First-principles data

## orthorhombic Ca4O2TeSe in Amm2
SG4 results
theoretical band gap Eg: 1.40 eV

## trigonal strontium ruthenium oxide (SrRu2O6) in P-31m
AM05 results
average volume per atom: 13.6 A^3/atom

## hexagonal intermetallic Pd5AuSn3 in P6_3/mcm, 7.5 GPa
r2SCAN+SOC results
average volume per atom: 16.4 A^3/atom

## rhombohedral potassium lead bromide (KPbBr3) in R-3c
MACE-MPA-0 (machine-learned potential) results
average volume per atom: 39.9 A^3/atom